According to r2SCAN, Ti substituting for Hf in HfCuSn [P63mc] (1 in 12) has a DOS near EF (about ±0.4 eV) of 0.367 states/eV per atom. According to PBEsol, rhombohedral BaPt3 [R-3m, no. 166] has a DOS near EF (about ±0.4 eV) of 0.485 states/eV per atom. At the optB88-vdW level, W on the Si site (W_Si) in hexagonal Co3Si [P63/mmc, no. 194] (1/6 substitution) shows a DOS near EF (about ±0.4 eV) of 1.251 states/eV per atom. According to PBEsol, Cd substituting for Al (12-fold site) in CoAg2Al2 [I4mm] (1 in 10) has a DOS near EF (about ±0.4 eV) of 0.491 states/eV per atom and a maximum local spin moment of 0.000 Bohr magnetons.